DFT results

formula; symmetry; system; method; largest shift of a host atom [Å]
HfPtSi; Pnma; neutral H interstitial, 24-atom cell; PBEsol; 0.115